Task: estimate the HSE06 result for Ge4SeTe2S in Cm (remark: doubtful).
Answer: calculated energy gap 0.61 eV

Q: What does r2SCAN give for a (11-20) slab of Al3Ag4 in R3m (film thickness 7.3 Å)?
A: The surface energy per unit area is 0.99 J m-2.

Task: estimate the HSE06 result for a (11-20) slab of Ni2Co3Rh in P3m1 (film thickness 3.8 Å).
Answer: magnetic moment 1.47 μ_B/atom

Task: estimate the r2SCAN result for Pt substituting for Ru in Ni7Ru in Fm-3m (substitution level 1/4).
Answer: electronic density of states near the Fermi level (within about 0.4 eV) 1.123 states/eV per atom, spin polarization near E_F -64.86 %, total magnetic moment per cell 26.84 μ_B and maximum atom-resolved spin moment 1.475 μ_B

Q: What does HSE12s give for a (001) slab of Sn2Co4YGe4 in I-42m (film thickness 12.5 Å)?
A: The calculated energy gap is 0.00 eV.

Task: estimate the PBEsol result for AcOH in R-3m.
Answer: lattice parameter a 4.163 angstrom and lattice parameter c 20.62 angstrom

Q: What does N12 give for PtNi6 in R-3?
A: The electronic density of states near the Fermi level (within about 0.4 eV) is 1.561 states/eV per atom, the spin polarization near E_F is -55.35 % and the maximum atom-resolved spin moment is 0.593 μ_B.

Q: What does LDA give for Ga substituting for Si (site 2 of 5) in SnSi5 in Cmc2_1 (substitution level 1/30)?
A: The electronic density of states near the Fermi level (within about 0.4 eV) is 0.082 states/eV per atom.

Q: What does vdW-DF3-opt2 give for Al substituting for Mg in ZnAu4Mg2Ba in R-3m (12.5% Al substitution)?
A: The electronic density of states near the Fermi level (within about 0.4 eV) is 0.388 states/eV per atom.

Q: What does PBEsol give for MnV4PtC2 in Immm?
A: The electronic density of states near the Fermi level (within about 0.4 eV) is 0.636 states/eV per atom, the G_Hill is 136.7 GPa, the Hill-averaged Young's modulus is 353.1 GPa, the VRH Poisson's ratio is 0.292, the v_L (polycrystal) is 7.137 km s⁻¹ and the aggregate shear-wave velocity V_S is 3.870 km s⁻¹.

Q: What does HSE06 give for Bi3Sr4Li4Sb in I4mm?
A: The volume is 28.9 Å³ per atom.

Q: What does optB88-vdW give for N substituting for S (site 1 of 2) in Nb2S in C2/m (1 in 12) (remark: doubtful: it includes the strain energy of another functional's geometry)?
A: The substitutional energy is 1.19 eV.